monoclinic Cu4InAl (No. 12) / HSE06 / theoretical E_gap: 0.00 eV
monoclinic Na2CaHfTe4 (No. 10) / HSE06 / theoretical E_gap: 0.90 eV
tetragonal FePtCu2 (No. 119) / HSE06 / theoretical E_gap: 0.00 eV
WRhCoCu (F-43m) / HSE06 / theoretical E_gap: 0.00 eV
Mn2Fe3Zn3 (Pmmm) / r²SCAN / theoretical E_gap: 0.00 eV
BaRu2GeP (I4mm) / HSE06 / theoretical E_gap: 0.00 eV
trigonal ScCsTe2O8 (No. 164), constrained to the ScCsSe2O8 lattice / HSE06 / theoretical E_gap: 4.86 eV
orthorhombic BiAsSe (No. 62) / HSE06 / theoretical E_gap: 0.00 eV
monoclinic Cd2Al3GaSe8 (No. 5) / HSE06 / theoretical E_gap: 2.95 eV
monoclinic Cs4CdZnSn2 (No. 12) / optB86b-vdW / theoretical E_gap: 0.41 eV
LaLi3Al2 (P6/mmm), +0.5% uniaxial strain along [11-20] / sX-LDA / theoretical E_gap: 0.00 eV
cubic Hg3CdS4 (No. 215) / HSE06 / theoretical E_gap: 0.80 eV